Calculated properties

Q: What does RPBE//r2SCAN+rVV10 give for the etch step (*Si)SiCl3 + Cl(g) → *Si• + SiCl4(g) (Cl• breaking the last Si-Si back bond; once the site has reacted with 2 HCl) on Si(100)-(2×1) surface with every surface dimer terminated by one H per atom (surface unit cell of 1.18 nm²) (remark: r2SCAN+rVV10 missed its lab check on barriers; a barrierless path may exist; its electronic state is in doubt; semilocal DFT tends to lower or remove radicals' barriers; the saddle covers only a later part of the step)?
A: The E_a from the initial state of the path is 0.00 eV and the max_(i<j) (E_j − E_i) along the reaction path, including desorption is 0.00 eV.